Simulation summary

Sr₄Sb₂Te (I4̄2d, No. 122), temperature: 300 | derived from AMSET without the carriers' screening of phonons (r²SCAN's bands fitted to HSE06's, with spin-orbit coupling), and from the phonons' Boltzmann equation (r²SCAN+rVV10) | peak n-type ZT at 300 K with the calculated lattice thermal conductivity: 0.20
Sn₂Co₄CaSb₁₀ (P1, No. 1), temperature: 300 | derived from AMSET without the carriers' screening of phonons (r²SCAN's bands fitted to HSE06's, with spin-orbit coupling), and from the phonons' Boltzmann equation (r²SCAN+rVV10) | peak n-type ZT at 300 K with the calculated lattice thermal conductivity: 0.34
Bi₂TeS₂ (R3m, No. 160) | derived from AMSET without the carriers' screening of phonons (r²SCAN's bands fitted to HSE06's, with spin-orbit coupling), and from the phonons' Boltzmann equation (r²SCAN+rVV10) | peak n-type ZT at 300 K with the calculated lattice thermal conductivity: 0.04
CuTeCl₅ (C2, No. 5), temperature: 300 | derived from AMSET without the carriers' screening of phonons (r²SCAN's bands fitted to HSE06's, with spin-orbit coupling), and from the phonons' Boltzmann equation (r²SCAN+U+rVV10) | peak n-type ZT at 300 K with the calculated lattice thermal conductivity: 0.27
In₃TlS₃ (Pnnm, No. 58), temperature: 300 | derived from AMSET without the carriers' screening of phonons (r²SCAN's bands fitted to HSE06's, with spin-orbit coupling), and from the phonons' Boltzmann equation (r²SCAN+rVV10) | peak n-type ZT at 300 K with the calculated lattice thermal conductivity: 0.10
CsInSb4 (Pnma), temperature: 300 | derived from AMSET without the carriers' screening of phonons (r²SCAN's bands fitted to HSE06's, with spin-orbit coupling), and from the phonons' Boltzmann equation (r²SCAN) | peak n-type ZT at 300 K with the calculated lattice thermal conductivity: 0.18